At the PBEsol0 level, a sheet of TiHfSiGeTe8 (remark: doubtful: it includes the strain energy of another functional's geometry) shows an enthalpy of mixing from the two-dimensional end members HfTiGe2Te8 and HfTiSi2Te8 of the same structure type of -0.181 meV per atom.